When B at the W Σ3 (112) symmetric tilt GB with [1-10] tilt axis (bcc) (one solute atom per 0.74 nm²) is calculated with RPBE (remark: only its sign in r2SCAN was checked against measurements), the free-surface minus interface segregation energy per solute atom (Rice-Wang, negative = embrittling), with the solute at its as-cleaved surface site is -0.60 eV.